First-principles data

## interstitial Ga near the interface in model 2 of a-SiO<sub>2</sub> on a-InGaZnO<sub>4</sub>, 2.3 Å from interface 2 in a-SiO<sub>2</sub>, bonded to 4 O for q = +3 and to 1 O for q = +1
HSE06 hybrid DFT results
remark: one site in one model; its depth differs with its charge; this method missed its lab check
isotropic Ga-69 hyperfine coupling constant of the atom with the largest spin density, charge state +2: 6109.8 MHz

## an N vacancy with added Cl near the interface of Al2O3 on Al0.25Ga0.75N(0001), 1.5 Å into the Al0.25Ga0.75N from interface 1, the Ga face, (0001), of Al0.25Ga0.75N against Al2O3
HSE06 hybrid DFT results
remark: one site in one model; this method missed its lab check
isotropic Ga-69 hyperfine coupling constant of the atom with the largest spin density, charge state +1: 4321.0 MHz

## (V_N + F) near the interface of GaN(0001) with overlying Al<sub>2</sub>O<sub>3</sub>, d = 6.2 Å into GaN, interface 2: N-polar GaN(000-1)/Al<sub>2</sub>O<sub>3</sub>
HSE06 hybrid DFT results
remark: one site in one model; this method missed its lab check
isotropic Ga-69 hyperfine coupling constant of the atom with the largest spin density, charge state +1: 1901.7 MHz